First-principles data

r2SCAN with HSE06 band edges predicts that Pd replacing Al in normal spinel magnesium aluminate has a zero phonon line (hole capture at charge -1) of 3.97 eV, a relaxation energy (hole capture at charge -1) of 1.25 eV, a mean phonon energy (hole capture at charge -1) of 63 meV, a lower bound on the Huang Rhys factor (hole capture at charge -1) of 19.9, a classical barrier to nonradiative capture (hole capture at charge -1) of 1.47 eV and an emission width at 300 K (hole capture at charge -1) of 0.72 eV.